| Crystal | Space group | Case | Theory | Average isomer shift relative to Ir metal [mm/s] |
|---|---|---|---|---|
| IrS2 (iridium(IV) sulfide) | C2/m | 193Ir Mössbauer spectrum | DFT-r2SCAN | -0.37 |